Computed values

When Pb substituting for Ta in TaMoN [P4/nmm] (1 in 8) is calculated with GGA-PBEsol, the substitution energy is 6.08 eV.
We ran rev-vdW-DF2 on a Bi_Ge center in BeAg2GeS4 [I-4, #82] (on 1 of 4 sublattice sites) (remark: doubtful: it includes the strain energy of another functional's geometry) and found that its substitution energy is 1.44 eV.
We ran r²SCAN+rVV10 on a Te_S center (site 2 of 3) in Cu2MnSiS4 [Pmn2_1, #31] (on 1 of 16 sublattice sites) and found that its substitution energy is 1.63 eV.
When a Hg_Na center (site 3 of 3) in Na3InCl6 [R3, #146] (on 1 of 9 sublattice sites) is calculated with PBEsol+D3(BJ) (remark: doubtful: it includes the strain energy of another functional's geometry), the substitution energy is 4.02 eV.
When a Sn_As center in thortveitite-type dicalcium diarsenate (on 1 of 6 sublattice sites) is calculated with r²SCAN (remark: doubtful: two programs disagree under PBEsol), the substitution energy is 2.26 eV.
We ran rVV10 on a Bi_Pt center (next to 1 S, 2 Se and 3 Te) in Pt2S2SeTe [Cm, #8] (on 1 of 12 sublattice sites) and found that its substitution energy is 1.29 eV.
We ran r²SCAN on a Ge_In center (11-fold site) in CaPtIn5 [P4/mmm, #123] (on 1 of 20 sublattice sites) and found that its substitution energy is 0.61 eV.
We ran HSE06+D3(BJ) on a Si_Te center in tetradymite-type Sb2SeTe2 [R-3m, #166] (on 1 of 14 sublattice sites) (remark: doubtful: it includes the strain energy of another functional's geometry) and found that its substitution energy is 1.87 eV.
We ran HSE on a Fe_W center in tetragonal barium tungsten oxide (on 1 of 4 sublattice sites) and found that its substitution energy is 7.18 eV.
We ran GGA-PBEsol on a Cd_Al center (site 2 of 4) in Mo3Al8 [C2/m, #12] (on 1 of 24 sublattice sites) and found that its substitution energy is 1.36 eV.
When Sb substituting for Sn in SnPt2S4Se2 [P3m1] (1 in 4) is calculated with optB86b-vdW (remark: doubtful: it includes the strain energy of another functional's geometry), the substitution energy is 0.87 eV.
When a Se_O center (3-fold site) in MgNi4O8 [R-3m, #166] (on 1 of 16 sublattice sites) is calculated with r²SCAN (remark: not the ground state), the substitution energy is 1.49 eV.
We ran r²SCAN+rVV10 on a Ga_Pt center (next to 4 Au and 8 Pt) in CrPt6Au [P4/mmm, #123] (on 1 of 24 sublattice sites) and found that its substitution energy is -1.10 eV.
When Cu substituting for Ag in AgBiF5 [C2/c] (1 in 4) is calculated with GGA-PBEsol (remark: doubtful), the substitution energy is -1.15 eV.
We ran MS-PBEl on Zn substituting for Fe in Ta4FeP [P4/mcc] (1 in 4) (remark: doubtful: it includes the strain energy of another functional's geometry) and found that its substitution energy is 0.52 eV.
When a F_O center (next to 2 Sn and 2 Zn) in Zn4HfSnO8 [P2/m, #10] (on 1 of 16 sublattice sites) is calculated with HSE, the substitution energy is 0.91 eV.
When a Ge_C center (site 2 of 2) in Hf4Ti2Al3C3 [C2/c, #15] (on 1 of 6 sublattice sites) is calculated with r²SCAN, the substitution energy is 3.52 eV.
When Zn substituting for Ga in ScIrGa [Pnma] (1 in 8) is calculated with DFT-LDA (remark: doubtful: it includes the strain energy of another functional's geometry), the substitution energy is 0.72 eV.
When Bi substituting for Zn in LiNbO3-type ZnSnO3 [R3c] (1 in 8) is calculated with SevenNet-0 (machine-learned potential), the substitution energy is 1.80 eV.
We ran PET-OMat-S (machine-learned potential) on a Si_P center (site 4 of 5) in In4Al2NP5 [Pm, #6] (on 1 of 10 sublattice sites) and found that its substitution energy is 1.86 eV.
We ran GGA-PBEsol on a Co_Pt center (4-fold site) in diplatinum silicide (Pt2Si) [P31m, #157] (on 1 of 18 sublattice sites) and found that its substitution energy is 0.39 eV.
We ran SevenNet-0 (machine-learned potential) on an O_N center in Sm3InN [Pm-3m, #221] (on 1 of 8 sublattice sites) and found that its substitution energy is -2.83 eV.
When a Sb_As center in Ca3AsClBr2 [P4/mmm, #123] (on 1 of 4 sublattice sites) is calculated with DFT-LDA, the substitution energy is 0.79 eV.
When a Te_Sb center in Ga4SnSb2Se [I-42m, #121] (on 1 of 8 sublattice sites) is calculated with DFT-LDA (remark: doubtful: it includes the strain energy of another functional's geometry), the substitution energy is 0.09 eV.
When a Mg_Al center in Cr3Si-type Mo3Al (on 1 of 8 sublattice sites) is calculated with rMS-RPBEl (remark: doubtful: it includes the strain energy of another functional's geometry), the substitution energy is 2.00 eV.
We ran r²SCAN on Bi substituting for Si in HfPdSi [Pnma] (1 in 8) and found that its substitution energy is 2.54 eV.
We ran r²SCAN+rVV10 on a C_N center in filled β-Mn-type Mo3Ni2N (on 1 of 4 sublattice sites) and found that its substitution energy is 1.28 eV.
We ran PET-MAD-S 1.6 (machine-learned potential) on Au substituting for Zn in Ca2MgZnBi4 [C2] (1 in 4) and found that its substitution energy is -0.38 eV.
When a Sn_Co center in RhCo8S8 [I4/mmm, #139] (on 1 of 16 sublattice sites) is calculated with r²SCAN+rVV10 (remark: doubtful: it includes the strain energy of another functional's geometry), the substitution energy is 3.30 eV.
When a Te_Se center in TiSn3S6Se2 [R-3m, #166] (on 1 of 4 sublattice sites) is calculated with vdW-DF2 (remark: doubtful: it includes the strain energy of another functional's geometry), the substitution energy is 0.39 eV.
We ran AM05 on a N_C center in Ti2GaC MAX phase (on 1 of 8 sublattice sites) (remark: doubtful: it includes the strain energy of another functional's geometry) and found that its substitution energy is -2.20 eV.
We ran PET-MAD-S 1.6 (machine-learned potential) on Bi substituting for Cu in Cu2SnTe3 [Cm] (1 in 10) and found that its substitution energy is 1.37 eV.